First-principles data

Compound	Symmetry	Method	Result
Ba5Sr	#8	r2SCAN meta-GGA	average QTAIM atomic volume of Ba 61.6 Å³; average QTAIM atomic volume of Sr 73.9 Å³
Ru2HfAl	P4/mmm	r2SCAN meta-GGA	average QTAIM atomic volume of Ru 21.0 Å³; average QTAIM atomic volume of Hf 12.2 Å³; average QTAIM atomic volume of Al 6.3 Å³
Sc8Ni2Zn	C2/m	r2SCAN meta-GGA	average QTAIM atomic volume of Sc 17.4 Å³; average QTAIM atomic volume of Ni 28.4 Å³; average QTAIM atomic volume of Zn 32.8 Å³
NiAlTe	R3m	r2SCAN+rVV10	average QTAIM atomic volume of Ni 16.4 Å³; average QTAIM atomic volume of Al 6.6 Å³; average QTAIM atomic volume of Te 35.8 Å³